Relaxed structures from a DFT study of AlH3(N(CH3)3) adsorbed on Mo(110) precovered with 5.3 I per nm²

They can include metastable forms and reference structures, such as a clean host or a free molecule. Learned potentials proposed many of the starting structures, and made any amorphous part.

A slab (AlC3H12I6Mo64N), relaxed in rev-vdW-DF2 with the first 32 atoms held:
87
Lattice="10.9074 0 0 -3.6358 10.2836 0 0 0 27.5" pbc="T T F"
Mo 0 0 6
Mo 2.727 0 6
Mo 5.454 0 6
Mo 8.181 0 6
Mo -0.909 2.571 6
Mo 1.818 2.571 6
Mo 4.545 2.571 6
Mo 7.272 2.571 6
Mo -1.818 5.142 6
Mo 0.909 5.142 6
Mo 3.636 5.142 6
Mo 6.363 5.142 6
Mo -2.727 7.713 6
Mo 0 7.713 6
Mo 2.727 7.713 6
Mo 5.454 7.713 6
Mo 0.909 1.285 8.226
Mo 3.636 1.285 8.226
Mo 6.363 1.285 8.226
Mo 9.089 1.285 8.226
Mo 0 3.856 8.226
Mo 2.727 3.856 8.226
Mo 5.454 3.856 8.226
Mo 8.181 3.856 8.226
Mo -0.909 6.427 8.226
Mo 1.818 6.427 8.226
Mo 4.545 6.427 8.226
Mo 7.272 6.427 8.226
Mo -1.818 8.998 8.226
Mo 0.909 8.998 8.226
Mo 3.636 8.998 8.226
Mo 6.363 8.998 8.226
Mo 4.533 2.576 10.43
Mo 7.262 2.556 10.443
Mo 0.896 5.132 10.442
Mo 6.378 5.154 10.427
Mo 0.011 7.719 10.442
Mo -3.634 10.281 10.444
Mo -0.921 10.271 10.444
Mo 5.47 0.011 10.46
Mo 8.19 -0.001 10.482
Mo -0.896 2.573 10.482
Mo 1.804 2.566 10.462
Mo -1.813 5.145 10.472
Mo 3.646 5.152 10.464
Mo 2.725 7.715 10.455
Mo 5.457 7.709 10.486
Mo 8.173 7.706 10.496
Mo 0.935 1.238 12.615
Mo 9.081 1.245 12.641
Mo 3.64 1.287 12.631
Mo 6.308 1.321 12.619
Mo 2.656 3.915 12.61
Mo 5.501 3.875 12.624
Mo 8.161 3.852 12.554
Mo -0.836 6.411 12.605
Mo 4.601 6.394 12.599
Mo 1.807 6.451 12.626
Mo -1.827 9.047 12.644
Mo 0.906 8.99 12.6
Mo 6.385 8.992 12.631
Mo -0.022 3.814 12.747
Mo 3.598 8.991 12.703
Mo 7.258 6.445 12.75
H 5.473 4.085 14.444
H 3.476 1.321 14.475
H 2.716 3.932 14.462
Al 4.15 2.923 14.624
I 9.024 5.035 14.905
I 7.512 0.567 14.994
I 3.209 7.027 14.97
I -0.362 8.618 15.056
I 0.272 2.016 15.171
I 6.784 8.027 15.214
H 6.443 2.928 16.613
H 4.992 0.919 16.733
N 4.315 2.934 16.661
H 5.697 4.548 16.707
H 3.227 1.127 16.898
H 3.31 4.79 16.903
H 2.254 3.349 16.968
C 5.629 3.512 17.063
C 4.204 1.541 17.177
C 3.229 3.757 17.264
H 5.716 3.488 18.162
H 4.309 1.547 18.275
H 3.326 3.739 18.363

A slab (AlC3H12I6Mo64N), relaxed in rev-vdW-DF2 with the first 32 atoms held:
87
Lattice="10.9074 0 0 -3.6358 10.2836 0 0 0 27.5" pbc="T T F"
Mo 0 0 6
Mo 2.727 0 6
Mo 5.454 0 6
Mo 8.181 0 6
Mo -0.909 2.571 6
Mo 1.818 2.571 6
Mo 4.545 2.571 6
Mo 7.272 2.571 6
Mo -1.818 5.142 6
Mo 0.909 5.142 6
Mo 3.636 5.142 6
Mo 6.363 5.142 6
Mo -2.727 7.713 6
Mo 0 7.713 6
Mo 2.727 7.713 6
Mo 5.454 7.713 6
Mo 0.909 1.285 8.226
Mo 3.636 1.285 8.226
Mo 6.363 1.285 8.226
Mo 9.089 1.285 8.226
Mo 0 3.856 8.226
Mo 2.727 3.856 8.226
Mo 5.454 3.856 8.226
Mo 8.181 3.856 8.226
Mo -0.909 6.427 8.226
Mo 1.818 6.427 8.226
Mo 4.545 6.427 8.226
Mo 7.272 6.427 8.226
Mo -1.818 8.998 8.226
Mo 0.909 8.998 8.226
Mo 3.636 8.998 8.226
Mo 6.363 8.998 8.226
Mo -0.003 0.007 10.438
Mo 1.821 2.559 10.443
Mo 4.538 2.576 10.43
Mo 6.371 5.147 10.42
Mo 2.727 7.71 10.449
Mo 5.469 0.011 10.46
Mo -0.891 2.563 10.47
Mo 7.266 2.568 10.458
Mo 0.89 5.128 10.461
Mo 9.082 5.14 10.467
Mo 3.651 5.15 10.461
Mo -2.725 7.707 10.486
Mo 0 7.716 10.45
Mo 5.453 7.718 10.488
Mo -0.93 10.282 10.456
Mo 4.553 10.28 10.478
Mo 9.11 1.221 12.604
Mo 3.643 1.291 12.623
Mo 6.32 1.323 12.623
Mo 0.045 3.824 12.625
Mo 2.68 3.886 12.636
Mo 5.505 3.876 12.63
Mo 8.174 3.905 12.604
Mo 1.822 6.432 12.603
Mo 4.564 6.404 12.613
Mo 7.266 6.422 12.647
Mo -1.873 9.049 12.594
Mo 0.906 8.986 12.595
Mo 0.881 1.282 12.729
Mo -0.874 6.441 12.725
Mo 3.587 8.995 12.706
Mo 6.364 8.967 12.655
H 3.696 1.211 14.469
H 2.71 3.88 14.494
H 5.515 4.03 14.452
Al 4.168 2.888 14.637
I -0.474 8.372 14.947
I 7.624 0.57 14.97
I -1.336 4.602 14.963
I 3.121 7.034 14.982
I 6.771 7.62 15.159
I 0.628 1.26 15.463
H 6.494 2.953 16.591
H 5.124 0.899 16.724
N 4.367 2.886 16.665
H 5.696 4.547 16.699
H 3.349 1.04 16.913
H 3.301 4.705 16.921
H 2.296 3.225 16.997
C 5.667 3.508 17.052
C 4.316 1.487 17.179
C 3.258 3.669 17.283
H 5.768 3.483 18.15
H 4.436 1.496 18.275
H 3.371 3.654 18.38

A slab (AlC3H12I6Mo64N), relaxed in rev-vdW-DF2 with the first 32 atoms held:
87
Lattice="10.9074 0 0 -3.6358 10.2836 0 0 0 27.5" pbc="T T F"
Mo 0 0 6
Mo 2.727 0 6
Mo 5.454 0 6
Mo 8.181 0 6
Mo -0.909 2.571 6
Mo 1.818 2.571 6
Mo 4.545 2.571 6
Mo 7.272 2.571 6
Mo -1.818 5.142 6
Mo 0.909 5.142 6
Mo 3.636 5.142 6
Mo 6.363 5.142 6
Mo -2.727 7.713 6
Mo 0 7.713 6
Mo 2.727 7.713 6
Mo 5.454 7.713 6
Mo 0.909 1.285 8.226
Mo 3.636 1.285 8.226
Mo 6.363 1.285 8.226
Mo 9.089 1.285 8.226
Mo 0 3.856 8.226
Mo 2.727 3.856 8.226
Mo 5.454 3.856 8.226
Mo 8.181 3.856 8.226
Mo -0.909 6.427 8.226
Mo 1.818 6.427 8.226
Mo 4.545 6.427 8.226
Mo 7.272 6.427 8.226
Mo -1.818 8.998 8.226
Mo 0.909 8.998 8.226
Mo 3.636 8.998 8.226
Mo 6.363 8.998 8.226
Mo 4.533 2.576 10.43
Mo 7.262 2.556 10.443
Mo 0.896 5.132 10.442
Mo 6.378 5.154 10.427
Mo 0.011 7.719 10.442
Mo -3.635 10.281 10.444
Mo -0.921 10.27 10.444
Mo 5.47 0.011 10.46
Mo 8.19 -0.001 10.482
Mo -0.897 2.574 10.482
Mo 1.804 2.566 10.462
Mo -1.813 5.146 10.472
Mo 3.646 5.152 10.464
Mo 2.725 7.715 10.455
Mo 5.457 7.709 10.486
Mo 8.173 7.706 10.496
Mo 0.936 1.238 12.613
Mo 9.081 1.246 12.643
Mo 3.64 1.287 12.631
Mo 6.308 1.321 12.619
Mo 2.655 3.915 12.61
Mo 5.5 3.875 12.624
Mo 8.161 3.853 12.554
Mo -0.837 6.411 12.604
Mo 4.601 6.394 12.599
Mo 1.807 6.451 12.626
Mo -1.826 9.046 12.644
Mo 0.906 8.99 12.6
Mo 6.385 8.992 12.631
Mo -0.023 3.814 12.747
Mo 3.598 8.992 12.703
Mo 7.258 6.445 12.751
H 5.47 4.087 14.444
H 3.473 1.322 14.475
H 2.712 3.93 14.462
Al 4.148 2.923 14.624
I 9.024 5.037 14.905
I 7.51 0.566 14.994
I 3.209 7.023 14.972
I -0.36 8.619 15.057
I 0.264 2.012 15.167
I 6.783 8.028 15.214
H 6.44 2.962 16.611
H 5.02 0.931 16.735
N 4.312 2.935 16.661
H 5.67 4.571 16.709
H 3.252 1.111 16.896
H 3.276 4.774 16.9
H 2.245 3.316 16.972
C 5.618 3.533 17.063
C 4.222 1.541 17.177
C 3.214 3.741 17.265
H 5.707 3.507 18.162
H 4.325 1.549 18.276
H 3.314 3.728 18.363

A slab (AlC3H12I6Mo64N), relaxed in rev-vdW-DF2 with the first 32 atoms held:
87
Lattice="10.9074 0 0 -3.6358 10.2836 0 0 0 27.5" pbc="T T F"
Mo 0 0 6
Mo 2.727 0 6
Mo 5.454 0 6
Mo 8.181 0 6
Mo -0.909 2.571 6
Mo 1.818 2.571 6
Mo 4.545 2.571 6
Mo 7.272 2.571 6
Mo -1.818 5.142 6
Mo 0.909 5.142 6
Mo 3.636 5.142 6
Mo 6.363 5.142 6
Mo -2.727 7.713 6
Mo 0 7.713 6
Mo 2.727 7.713 6
Mo 5.454 7.713 6
Mo 0.909 1.285 8.226
Mo 3.636 1.285 8.226
Mo 6.363 1.285 8.226
Mo 9.089 1.285 8.226
Mo 0 3.856 8.226
Mo 2.727 3.856 8.226
Mo 5.454 3.856 8.226
Mo 8.181 3.856 8.226
Mo -0.909 6.427 8.226
Mo 1.818 6.427 8.226
Mo 4.545 6.427 8.226
Mo 7.272 6.427 8.226
Mo -1.818 8.998 8.226
Mo 0.909 8.998 8.226
Mo 3.636 8.998 8.226
Mo 6.363 8.998 8.226
Mo 5.439 0.009 10.446
Mo 4.53 2.582 10.448
Mo 9.985 2.559 10.429
Mo 3.633 5.13 10.449
Mo 6.374 5.147 10.441
Mo 0.004 7.708 10.446
Mo 2.72 7.743 10.449
Mo 5.447 7.71 10.447
Mo 1.828 2.574 10.456
Mo 7.266 2.577 10.48
Mo -1.818 5.15 10.489
Mo 0.914 5.138 10.458
Mo -2.722 7.716 10.487
Mo -3.627 10.281 10.456
Mo -0.9 10.257 10.465
Mo 4.545 10.275 10.469
Mo 1.801 6.438 12.536
Mo 0.859 1.289 12.618
Mo 3.638 1.269 12.608
Mo 6.376 1.317 12.643
Mo 9.118 1.276 12.588
Mo 0.016 3.787 12.57
Mo 5.443 3.939 12.61
Mo 7.221 6.428 12.585
Mo 4.562 6.455 12.609
Mo -1.739 8.927 12.604
Mo 3.574 9.057 12.594
Mo 8.202 3.847 12.693
Mo -0.939 6.403 12.724
Mo 0.918 8.984 12.746
Mo 6.352 9 12.725
Mo 2.707 3.877 12.785
H 3.572 1.167 14.435
H 5.592 4.012 14.447
H 3.069 3.6 14.535
Al 4.496 2.638 14.64
I 0.898 5.127 14.866
I -2.921 9.977 14.941
I 7.973 1.855 15.022
I 4.718 7.998 14.95
I 8.223 5.849 15.083
I 0.969 8.869 15.516
H 2.195 2.668 16.419
H 3.541 4.756 16.457
N 4.309 2.781 16.671
H 3.001 1.117 16.81
H 5.3 4.659 16.755
C 2.982 2.195 17.021
C 4.324 4.231 17.021
H 5.411 1.032 17.161
H 6.32 2.573 17.309
C 5.352 2.084 17.471
H 2.782 2.361 18.093
H 4.144 4.349 18.102
H 5.088 2.145 18.541

A slab (AlC3H12I6Mo64N), relaxed in rev-vdW-DF2 with the first 32 atoms held:
87
Lattice="10.9074 0 0 -3.6358 10.2836 0 0 0 27.5" pbc="T T F"
Mo 0 0 6
Mo 2.727 0 6
Mo 5.454 0 6
Mo 8.181 0 6
Mo -0.909 2.571 6
Mo 1.818 2.571 6
Mo 4.545 2.571 6
Mo 7.272 2.571 6
Mo -1.818 5.142 6
Mo 0.909 5.142 6
Mo 3.636 5.142 6
Mo 6.363 5.142 6
Mo -2.727 7.713 6
Mo 0 7.713 6
Mo 2.727 7.713 6
Mo 5.454 7.713 6
Mo 0.909 1.285 8.226
Mo 3.636 1.285 8.226
Mo 6.363 1.285 8.226
Mo 9.089 1.285 8.226
Mo 0 3.856 8.226
Mo 2.727 3.856 8.226
Mo 5.454 3.856 8.226
Mo 8.181 3.856 8.226
Mo -0.909 6.427 8.226
Mo 1.818 6.427 8.226
Mo 4.545 6.427 8.226
Mo 7.272 6.427 8.226
Mo -1.818 8.998 8.226
Mo 0.909 8.998 8.226
Mo 3.636 8.998 8.226
Mo 6.363 8.998 8.226
Mo 5.463 0.005 10.442
Mo 1.813 2.557 10.447
Mo 0.905 5.159 10.448
Mo 6.368 5.157 10.446
Mo 2.718 7.708 10.444
Mo 10.901 0.002 10.485
Mo 4.543 2.572 10.465
Mo 7.276 2.554 10.451
Mo 9.992 2.574 10.474
Mo -1.814 5.137 10.471
Mo 3.638 5.142 10.465
Mo -2.721 7.713 10.484
Mo 0.001 7.713 10.474
Mo 5.465 7.72 10.455
Mo -0.92 10.275 10.454
Mo 4.543 10.281 10.471
Mo 6.416 1.264 12.637
Mo 3.607 1.351 12.615
Mo 5.467 3.813 12.602
Mo -0.002 3.863 12.614
Mo 2.712 3.898 12.602
Mo 8.18 3.86 12.62
Mo 1.773 6.448 12.638
Mo 4.571 6.359 12.613
Mo 0.972 8.981 12.601
Mo 3.575 9.023 12.604
Mo 1.018 1.247 12.655
Mo 9.049 1.35 12.702
Mo -0.865 6.368 12.697
Mo 7.165 6.463 12.655
Mo 6.436 8.931 12.665
Mo -1.892 9.063 12.665
I 5.096 2.12 14.944
I -0.069 2.339 14.973
I 8.176 5.366 15.009
I 3.078 5.582 14.958
I -0.401 8.367 14.957
I 4.944 9.557 14.98
H -2.767 9.489 16.808
H 2.925 0.972 17.265
H 10.426 0.022 17.646
C 7.535 9.504 17.725
H 7.021 8.534 17.838
H -0.879 8.656 18.117
H 0.84 2.277 18.473
Al 2.104 1.285 18.616
N -2.499 9.77 18.893
C -1.493 8.689 19.025
H -1.992 7.715 19.166
H -0.848 8.901 19.887
H 10.492 0.37 20.02
H 2.952 1.372 19.981
C -3.322 9.841 20.123
H 7.055 8.888 20.285
H -2.671 10.051 20.98

A slab (AlC3H12I6Mo64N), relaxed in rev-vdW-DF2 with the first 32 atoms held:
87
Lattice="10.9074 0 0 -3.6358 10.2836 0 0 0 27.5" pbc="T T F"
Mo 0 0 6
Mo 2.727 0 6
Mo 5.454 0 6
Mo 8.181 0 6
Mo -0.909 2.571 6
Mo 1.818 2.571 6
Mo 4.545 2.571 6
Mo 7.272 2.571 6
Mo -1.818 5.142 6
Mo 0.909 5.142 6
Mo 3.636 5.142 6
Mo 6.363 5.142 6
Mo -2.727 7.713 6
Mo 0 7.713 6
Mo 2.727 7.713 6
Mo 5.454 7.713 6
Mo 0.909 1.285 8.226
Mo 3.636 1.285 8.226
Mo 6.363 1.285 8.226
Mo 9.089 1.285 8.226
Mo 0 3.856 8.226
Mo 2.727 3.856 8.226
Mo 5.454 3.856 8.226
Mo 8.181 3.856 8.226
Mo -0.909 6.427 8.226
Mo 1.818 6.427 8.226
Mo 4.545 6.427 8.226
Mo 7.272 6.427 8.226
Mo -1.818 8.998 8.226
Mo 0.909 8.998 8.226
Mo 3.636 8.998 8.226
Mo 6.363 8.998 8.226
Mo 1.795 2.559 10.445
Mo -1.802 5.159 10.442
Mo 0 7.716 10.449
Mo 1.811 10.265 10.429
Mo -0.006 0.018 10.47
Mo 8.199 0.012 10.451
Mo 4.558 2.581 10.457
Mo 7.272 2.58 10.469
Mo 9.996 2.563 10.475
Mo 0.908 5.135 10.462
Mo 3.64 5.131 10.465
Mo 6.35 5.143 10.481
Mo 2.731 7.705 10.484
Mo 5.451 7.72 10.474
Mo 8.179 7.704 10.452
Mo -0.909 10.279 10.465
Mo 3.659 1.242 12.581
Mo 6.339 1.255 12.566
Mo 0.838 1.355 12.65
Mo 2.694 3.877 12.586
Mo 8.17 3.894 12.564
Mo 7.351 6.391 12.626
Mo -0.963 6.462 12.649
Mo 1.835 6.478 12.596
Mo -1.761 8.967 12.608
Mo 0.887 9.021 12.638
Mo 3.612 8.99 12.627
Mo 6.273 9.044 12.62
Mo 9.141 1.227 12.731
Mo 0.084 3.837 12.665
Mo 5.462 3.829 12.721
Mo 4.593 6.409 12.687
I 2.24 0.388 14.916
I 7.132 2.625 14.869
I 3.824 4.583 15.004
I 6.314 7.483 14.967
I 2.174 8.307 15.012
I -0.471 5.12 15.094
H 9.674 1.011 15.566
H 7.416 0.25 16.885
Al 10.428 0.842 17.008
H 7.4 9.663 17.291
H 0.295 2.123 17.597
H 4.629 9.135 17.596
H 7.905 2.505 17.693
C 4.179 10.113 17.817
N 8.855 0.734 18.364
H 3.356 9.984 18.542
C 8.281 2.074 18.628
H 9.065 2.729 19.028
H 7.45 1.998 19.351
H 6.166 9.462 19.436
C 9.384 0.174 19.629
H 10.182 0.827 20.006
H 8.58 0.105 20.381
